[r²SCAN+rVV10] Al₂InN₆Sc₃ (C2): V/N = 10.6 Å³/atom
[optB86b-vdW] GeSi₂ (C2/m), +3.6% [100] uniaxial strain: V/N = 21.9 Å³/atom
[DFT (r2SCAN)] HfN₆Ti₂V₃ (C2/m), +1% [001] uniaxial strain: V/N = 9.5 Å³/atom
[PET-OMAD-S (machine-learned potential)] C₃HfNb₂ (C2/m), C2/m chemical order, 44% hetero-pairs: V/N = 11.4 Å³/atom
[DFT (PBEsol)] K2LiBiCl6 (P4/mmm): V/N = 29.7 Å³/atom
[PET-MAD-S 1.6 (machine-learned potential)] As₄GaSb₃ (P3m1), at 3 GPa: V/N = 27.3 Å³/atom
[SevenNet-l3i5 (machine-learned potential)] HZO (HfZrO₄) (P2₁), +2.4% (010) biaxial strain: V/N = 12.3 Å³/atom
[MACE-MPA-0 (machine-learned potential)] Si₃Sn₅ (P4̄3m): V/N = 29.1 Å³/atom